{"formula": "CdGeTeO6", "sg": "P312", "xc": "DFT (PBEsol)", "lowest optical phonon at the zone centre (negative if imaginary) [cm⁻¹]": 120.8, "mean electronic relative permittivity": 4.228, "long-wavelength refractive index (mean over directions)": 2.056, "birefringence (extraordinary less ordinary index)": -0.157}